| Formula | Symmetry | System | Method | Remark | Result |
|---|---|---|---|---|---|
| a Ga vacancy near the interface of SiO2 on the polar faces of GaN | - | 0.6 Å into the GaN from interface 1, the Ga face, (0001), of GaN against SiO2, at a site bonded to 3 N + 1 O | HISS | one site in one model; a nearby site is lower; a lower state of another sort isn't counted; includes a wider rearrangement of the stack; the same calculation in HSE06 missed its lab check | disproportionation energy U_eff for 2 D^q → D^(q+1) + D^(q−1), q = -2 0.92 eV |
| corundum (Al2O3) | - | nitrogen-for-oxygen substitution, total magnetization (μB): 0 for q = +1, 1 for q = 0 | HISS | the spin is unsure | configuration-coordinate difference ΔQ between the q = +1 and q = 0 equilibrium geometries 3.95 amu^½ Å; largest shift in atomic position between the relaxed +1 and 0 charge states 0.75 Å |
| three-Si-backbonded C dangling bond plus OH near the interface between SiO2 and the polar faces of 4H-SiC | - | depth 0.9 Å in the 4H-SiC, SiO2 on C-face (000-1), interface 2 | HISS | one site in one model; shallow levels aren't counted; a lower structure may be missing; its depth differs with its charge | stable charge state across the 4H-SiC band gap 0.00 e |
| SiO2 (amorphous, surface OH: 4.1 nm⁻²) | - | band of the antisymmetric deformation of CH3 bonded to C (mixed with the scissor of CH2 bonded to C and N; 5 modes per cell) at the reacting site after the step O-H* + SiMe3(NEt2) → O-SiMe2(NEt2)* + CH4, A_cell = 1.5 nm² | rev-vdW-DF2 | not checked against measurements; one small patch, and a learned potential made the glass; the product may have lower forms | infrared band strength per cell for out-of-plane polarisation 8.5 km/mol |
| V_O–NH complex near the a-Al2O3/β-Ga2O3(-201) interface | - | a-Al2O3 side of interface 1, d = 1.1 Å | DFT (r2SCAN) | one site in one model; this method missed its lab check | length of the N-H bond, charge 0 1.027 Å; harmonic N-H stretch wavenumber, charge state 0 3305 cm⁻¹; anharmonic N–H stretching frequency, charge state 0 3127 cm⁻¹; harmonic ω(N-D) at charge state 0 2415 cm⁻¹; anharmonic ν(N-D), q = 0 2320 cm⁻¹ |
| diffusion of the pair of substitutional Sb and a vacancy on Si sites in bulk fluorite NiSi2 | - | - | RPBE | not checked against measurements | diffusion barrier 1.36 eV |
| (100) surface of Si0.5Ge0.5, reconstructed p(2×2) with buckled dimers and initially bare, after adsorbing 1.6 Cl per square nanometre | - | A = 1.23 nm² per surface cell | r²SCAN+rVV10 | one random arrangement of the alloy | average Bader charge on added Cl atoms coordinated to 1 Si -0.78 e; mean Cl-Si bond length for added Cl bonded to 1 Si 2.083 Å |
| TaCl* decomposition into Ta* and Cl* on the Al-terminated (110) surface of Al3Ta precovered with 8.6 C atoms per nm² | - | lateral cell area: 1.4 nm² | harmonic transition-state theory on r²SCAN+rVV10//rev-vdW-DF2 | the same calculation in rev-vdW-DF2 missed its lab check on clean surfaces' barriers; the surface itself rearranges; the layer has a lower arrangement that the search missed; the saddle has no imaginary mode on a rigid slab; may include a further rebuilding of the surface | log10 of the rate constant of the forward reaction in s⁻¹ at 200 °C 1.0; log10 of the rate constant of the forward reaction in s⁻¹ at 300 °C 3.0; log10 of the rate constant of the forward reaction in s⁻¹ at 400 °C 4.3 |
| bare SrO-terminated tetragonal SrTiO3(001) | - | etch step SF4(g) → F (on 2 Sr) + F (on 3 Sr and 1 Ti) + SF2 (on 2 O and 2 Sr), with the surface's Ti-O, Sr-O and Sr-O parted (SF4 breaking its S-F bond), A = 1.21 nm² per surface cell | r²SCAN+rVV10 | the saddle covers only a later part of the step | QTAIM charge of the reacting Sr atom in the transition state 1.66 e; QTAIM charge of the reacting O atom in the transition state -1.37 e; QTAIM charge of the reacting S atom in the transition state 2.24 e; QTAIM charge of the reacting F atom in the transition state -0.71 e |
| fluorinated monoclinic HfO2(001), with 7.6 bridging F per nm² | - | C atom (bonded to 3 H and C; C-C 1.54 Å) of intact adsorbed ZnEt2, coverage 0.95 per nm² | r²SCAN on r²SCAN+rVV10 geometries | one of several forms of this termination; the surface is metastable, as it has a lower form | Bader effective charge of carbon in the ground state 0.06 e; QTAIM charge of C in the presence of the core hole, including the hole's charge -1.09 e; increase in the adsorbate's Bader electron population with the core hole (an overestimate of the charge transfer) 0.12 |
| elementary step CHCCCHCCHO* + * → CHCCCHCCO* + H* on Ir(100) | - | - | rev-vdW-DF2 | - | length of the breaking C-H bond in the transition state 1.45 Å; rigid-slab imaginary frequency at the first-order saddle point, given as a positive number 183 cm⁻¹; q_ads(TS), net Bader charge -0.74 e; ZPE correction to the forward barrier -0.18 eV |
| the reaction Mo((CH3)3CN)2Cl2* → Mo(CH3C(CH2)(CH3)N)((CH3)3CN)Cl2* + H* on Mo(110) precovered with 3.4 C2H5 per nm² | - | 1.75 nm² cell | harmonic transition-state theory on optB88-vdW//rev-vdW-DF2 | the same calculation in rev-vdW-DF2 missed its lab check on clean surfaces' barriers; it may split as it lands; may be too fast, as any rise to the separated fragments isn't counted | log10 of the rate constant of the forward reaction in s⁻¹ at 200 °C 4.5; log10 of the rate constant of the forward reaction in s⁻¹ at 300 °C 5.9; log10 of the rate constant of the forward reaction in s⁻¹ at 400 °C 6.8 |
| corundum-type Ga2O3 | - | zinc interstitial, defects of charge +2, no scattering by free electrons or holes, mean over crystal directions | r²SCAN + T-matrix and Boltzmann transport | this method missed its lab check on dopants that give free carriers; the defect's scattering is probably a little low | lattice thermal conductivity at 300 K for a defect concentration of 1 × 10¹⁷ cm⁻³ 16.3 W/mK; κ_ph (T = 300 K, n_def = 1 × 10¹⁸ cm⁻³) 16.3 W/mK; lattice thermal conductivity at 300 K for a defect concentration of 1 × 10¹⁹ cm⁻³ 15.9 W/mK; κ_L at 300 K with 1 × 10²⁰ defects/cm³ 13.2 W/mK; κ_lat(300 K) at a defect concentration of 1×10²¹ cm⁻³ 7.35 W/mK |
| hydrogen-doped cubic SrTiO3 (space group Pm-3m), 1.23% O-site substitution, 6.2×10²⁰ cm⁻³ | - | periodically repeated neutral dopants, lattice constants fixed at the undoped r2SCAN values, no SOC | TASK on r²SCAN geometries | not checked against measurements | M_rms·V_cell for dopant scattering of electrons (q = 0.54 Å⁻¹, states 0.04 eV from E_c) 7 eV Å³ |
| TaN | P-6m2 | vacancy-assisted hafnium migration, substitutional on the Ta site, paired with a Ta vacancy, chemical potentials limited by the elemental phases or spontaneous vacancy formation, competing compounds neglected | RPBE on r²SCAN geometries | the same calculation in r2SCAN missed its lab check; diffusion in real samples may be far faster | diffusion activation energy at the equilibrium vacancy concentration under Ta-rich conditions 6.41 eV; diffusion activation energy at the equilibrium vacancy concentration under N-rich conditions 4.52 eV |
| 4H-SiC | - | phosphorus–scandium defect pair (P_C–Sc_Si), 4H polytype, charge +1, spin 1/2, on the quasi-cubic site of C and the quasi-cubic site of Si, about Cs symmetry, nucleus: Si with 4 C at 1.86 to 1.88 Å, 1.86 Å from the atom with the most spin, mean of 2 alike | hybrid DFT (HSE06) | the isotropic part lacks core polarization | Fermi-contact hyperfine coupling a for silicon-29 29.5 MHz; silicon-29 dipolar hyperfine coupling constant (A∥ − A_iso)/2 0.50 MHz |
| WO3 | P21/c | scandium-for-tungsten substitution | hybrid DFT (HSE06) | this charge state isn't settled | minimum Sc–O interatomic distance in charge state 0 1.95 Å; Sc displacement from the ideal lattice site, charge state 0 0.42 Å; minimum Sc–O interatomic distance in charge state -3 1.98 Å; Sc displacement from the ideal lattice site, charge state -3 0.06 Å |
| InP | - | carbon–carbon defect pair (C_P–C_P), lowest-energy structure taken separately for each charge | hybrid DFT (HSE06) | the pair may not be bound | formation energy relative to the unstrained crystal at -1.5% hydrostatic volume strain, charge -2, Fermi energy at the valence band edge -289 meV; formation energy relative to the unstrained crystal at +1.5% hydrostatic volume strain, charge -2, Fermi energy at the valence band edge 274 meV; formation energy shift for q = -2 at E_F = E_V under -2% in-plane biaxial strain on (001), energetically preferred orientation -528 meV; formation energy shift for q = -2 at E_F = E_V under +2% in-plane biaxial strain on (001), energetically preferred orientation 77 meV; formation energy at -1% strain under [110] uniaxial stress relative to the unstrained crystal, charge state -2, energetically most favourable orientation, Fermi level at the valence band maximum -204 meV; formation energy at +1% strain under [110] uniaxial stress relative to the unstrained crystal, charge state -2, energetically most favourable orientation, Fermi level at the valence band maximum 18 meV |
| N on O's site in amorphous In-Ga-Zn oxide (In:Ga:Zn = 3:1:1) | - | at an O site originally bonded to Zn at 1.92 Å, In at 2.06 Å, In at 2.08 Å | HISS | a learned potential made the glass; not checked against measurements, and a related check on crystals missed; a single hole may be bound too weakly; one site in one model; includes a lasting rearrangement of the glass | (1+/0) thermodynamic transition level below the conduction band edge 0.97 eV; (1+/0) thermodynamic transition level above the valence band edge 2.06 eV |
| Si | - | gold–indium defect pair (Au_Si–In_Si), charge -1, spin 1/2, about Cs symmetry, nucleus: Si with 4 Si at 2.36 Å, 3.82 Å from the atom with the most spin, mean of 2 alike | r²SCAN on HSE06 geometries | - | net unpaired spin inside the atomic Voronoi polyhedron 0.030 electrons |
| amorphous GeSe | - | one Ar atom, at one cell's bottleneck, in a ring of 8 Ge and 5 Se atoms, centred 1.97 Å from the nearest atom of the undisturbed glass, closest contact Ar to Se 2.93 Å | rev-vdW-DF2 on r²SCAN+rVV10 geometries | not checked against measurements; a learned potential made the glass; the top is approximate, as no saddle converged | activation energy of permeability (peak of the lowest-barrier path across the glass, gas-phase reference) 1.42 eV; E_a for diffusion (highest transition state on the easiest route through the glass vs. the most stable site) 1.59 eV |
| bare Ru(0001) | - | band of the bend of CH bonded to two C and two Ru (the 3rd highest in wavenumber of 3 such; 2 modes per cell) at the reacting site after the step RuCp2 → C10H9Ru* + H* (RuCp2 dissociates at a C-H bond of a ring), 1.0 nm² cell | rev-vdW-DF2 | such values missed their lab check in r2SCAN+rVV10; the product may have lower forms | intensity-weighted band center in the harmonic approximation 733 cm⁻¹ |
| MgO | Fm-3m | Li on Mg's site next to a vacancy of Mg, charge -1, spin 1, about C2v symmetry, nucleus: O with 4 Mg at 2.10 to 2.20 Å and 1 Li at 2.22 Å, with the most spin, mean of 2 alike | r²SCAN on HSE06 geometries | in a test radical the isotropic part was over 25% off the all-electron value | Fermi contact hyperfine coupling a_iso of ¹⁷O -42.9 MHz; electron–nuclear dipolar coupling constant T for ¹⁷O (A∥ = A_iso + 2T) -51.2 MHz |
| gaseous BBr3(NHMe2) | - | name: tribromo(dimethylamine)boron | G0W0@ωB97X-D3(BJ)//ωB97X-D3(BJ) | - | binding energy of the occupied level numbered 7 from the HOMO, degenerate sets counted once 14.7 eV; binding energy of the occupied level numbered 8 from the HOMO, degenerate sets counted once 15.1 eV; binding energy of the occupied level numbered 9 from the HOMO, degenerate sets counted once 15.5 eV; binding energy of the occupied level numbered 10 from the HOMO, degenerate sets counted once 15.7 eV; binding energy of the occupied level numbered 11 from the HOMO, degenerate sets counted once 17.0 eV; binding energy of the occupied level numbered 12 from the HOMO, degenerate sets counted once 18.2 eV |